First-principles data

densified amorphous SiO2, one H2O molecule by transition-state theory on r2SCAN on r2SCAN+rVV10 geometries (remark: not checked against measurements; the glass is a bond-switching model; uncertain by an order of magnitude or more; a real film may be far more permeable; in some cells a lower path may be missing) -> median log10 gas permeability over 5 cells (mol·m⁻¹·s⁻¹·Pa⁻¹, dilute limit, 200 °C) -26.0, median log10 gas permeability over 5 cells (mol·m⁻¹·s⁻¹·Pa⁻¹, dilute limit, 400 °C) -22.8, median log10 gas permeability over 5 cells (mol·m⁻¹·s⁻¹·Pa⁻¹, dilute limit, 900 °C) -19.5
fluorosilicate glass (SiOF) with 7 atomic percent fluorine (model composition Si36F8O68), one Kr atom by transition-state theory on rev-vdW-DF2 on r2SCAN+rVV10 geometries (remark: not checked against measurements; the glass is a bond-switching model; may hold only below about 10^5 Pa; uncertain by an order of magnitude or more; a real film may be far more permeable) -> median log10 gas permeability over 5 cells (mol·m⁻¹·s⁻¹·Pa⁻¹, dilute limit, 25 °C) -31.6